DFT results

Task: estimate the HSE06 result for Cr on Hf's site in monoclinic HfO2 in P21/c (charge 0, spin 1, about C1 symmetry, nucleus: O with 1 Cr at 1.81 Å and 2 Hf at 2.21 to 2.23 Å, 1.81 Å from the atom with the most spin).
Answer: isotropic part of the ¹⁷O hyperfine tensor 6.63 MHz, ¹⁷O axial hyperfine parameter b with A∥ = a + 2b -6.58 MHz, net unpaired spin inside the atomic Voronoi polyhedron -0.058 electrons, spin-up minus spin-down s occupation in the atom's PAW sphere -0.002 electrons and p contribution to the site's PAW-sphere spin magnetisation -0.063 electrons

Q: What does HSE06 give for a F–F defect pair (F_i–F_i) in InGaZnO4 in P2/m (Ga and Zn ordered in rows, charge -1, spin 1/2, about Cs symmetry, nucleus: O with 1 Ga at 1.97 Å and 3 In at 2.15 to 2.24 Å, 2.48 Å from the atom with the most spin, mean of 2 alike) (remark: this charge is never the stable one)?
A: The isotropic part of the ¹⁷O hyperfine tensor is -9.59 MHz, the ¹⁷O axial hyperfine parameter b with A∥ = a + 2b is -7.47 MHz, the ¹⁷O NQCC is -1.20 MHz, the quadrupolar asymmetry parameter ηQ is 0.48, the net unpaired spin inside the atomic Voronoi polyhedron is 0.039 electrons and the spin-up minus spin-down s occupation in the atom's PAW sphere is 0.002 electrons.

Task: estimate the HSE06 result for Zn incorporated on the Al sublattice (Zn_Al) in α-Al2O3 (charge 0, spin 1/2, about C1 symmetry, nucleus: O with 3 Al at 1.89 to 1.99 Å and 1 Zn at 2.08 Å, with the most spin).
Answer: isotropic part of the ¹⁷O hyperfine tensor -39.9 MHz, ¹⁷O axial hyperfine parameter b with A∥ = a + 2b -57.5 MHz, ¹⁷O NQCC -6.23 MHz, quadrupolar asymmetry parameter ηQ 0.44, net unpaired spin inside the atomic Voronoi polyhedron 0.348 electrons and spin-up minus spin-down s occupation in the atom's PAW sphere 0.007 electrons

Q: What does r2SCAN on HSE06 geometries give for N on O's site next to interstitial F in α-quartz SiO2 in P3221 (charge -1, spin 1/2, about C1 symmetry, nucleus: O with 2 Si at 1.59 to 1.72 Å, 2.5 Å from the atom with the most spin) (remark: in a test radical the isotropic part was over 25% off the all-electron value)?
A: The isotropic part of the ¹⁷O hyperfine tensor is -12.3 MHz and the ¹⁷O axial hyperfine parameter b with A∥ = a + 2b is -4.53 MHz.

Q: What does r2SCAN on HSE06 geometries give for Cl incorporated on the O sublattice (Cl_O) in baddeleyite (ZrO2) (charge +2, spin 1/2, on the O site with 3 Zr at a mean 2.09 Å, about C1 symmetry, nucleus: O with 3 Zr at 2.05 to 2.18 Å, 2.62 Å from the atom with the most spin) (remark: this charge is never the stable one; in a test radical the isotropic part was over 25% off the all-electron value)?
A: The isotropic part of the ¹⁷O hyperfine tensor is -15.3 MHz and the ¹⁷O axial hyperfine parameter b with A∥ = a + 2b is -12.9 MHz.